rVV10 run on NbSe2Cl2 (space group No. 2), substitutional Mo impurity at the Nb site, sublattice concentration 1/6 finished: net spin magnetization integrated over the cell = 1 μ_B, max. atomic spin moment m_s = 0.834 μ_B
HSE06 hybrid DFT run on WAlO4 (space group C2/m), Sb substituting for W, 1 in 6 (remark: doubtful) finished: net spin magnetization integrated over the cell = 1 μ_B
SOGGA run on V3SnO8 (space group No. 1), substitutional Sb impurity at the vanadium site (site 3 of 3), sublattice concentration 1/9 finished: net spin magnetization integrated over the cell = 9 μ_B, max. atomic spin moment m_s = 1.613 μ_B
DFT (PBEsol) run on zircon-type HfSiO4, substitutional Cd impurity at the Si site, sublattice concentration 1/6 finished: net spin magnetization integrated over the cell = 1.999 μ_B, max. atomic spin moment m_s = 0.374 μ_B
DFT-LDA run on Zn4P6N12O (space group No. 217), substitutional In impurity at the Zn site, sublattice concentration 1/8 finished: net spin magnetization integrated over the cell = 0.999 μ_B, max. atomic spin moment m_s = 0.246 μ_B
MS-PBEl run on Hg3Zn5FeSe9 (space group P3), far pair finished: net spin magnetization integrated over the cell = 8.001 μ_B, max. atomic spin moment m_s = 3.423 μ_B
r2SCAN meta-GGA run on CuTa2O6 (space group No. 44), substitutional Co impurity at the Cu site, sublattice concentration 1/4 finished: net spin magnetization integrated over the cell = 6 μ_B, max. atomic spin moment m_s = 2.618 μ_B
HSE12s run on cubic BAs (space group F-43m), Pt substituting for B, 1 in 27 (remark: doubtful) finished: net spin magnetization integrated over the cell = 0.250 μ_B, max. atomic spin moment m_s = 0.046 μ_B